| formula | symmetry | system | experiment | theory | remark | surface energy [J/m²] |
|---|---|---|---|---|---|---|
| Cu2Zn | Cmcm | (001) surface, 3.7 Å film | - | PET-MAD-S 1.6 (machine-learned potential) | - | 1.57 |
| PdCu5 | C2/m | (100) surface, 6.3 Å film | - | PET-MAD-S 1.6 (machine-learned potential) | - | 1.67 |
| FeCoB2 | I-4m2 | (100) surface, 7.3 Å film | - | PBEsol | - | 3.58 |
| α-Al2O3 | R-3c | (10-11) surface, 9.9 Å film | Al2O3 (R-3c): mean surface energy = 1 J/m² (from equilibrium with liquid nickel, sessile drop) | rigid-ion Morse (force field) | - | 3.18 |
| In2CO(11-20) | P-6m2 | film thickness 5.8 Å | - | LDA | doubtful: it includes the strain energy of another functional's geometry | 1.04 |
| AlTaO4(110) | I4_1md | film thickness 9.2 Å | - | PET-OMAD-S (machine-learned potential) | - | 1.27 |
| Na3LiS4(11-20) | P-6m2 | film thickness 4.3 Å | - | PBE+D3(BJ) | doubtful: it includes the strain energy of another functional's geometry | 0.52 |
| YInN2(001) | I4_1/amd | film thickness 7.0 Å | - | PET-MAD-S 1.6 (machine-learned potential) | - | 1.14 |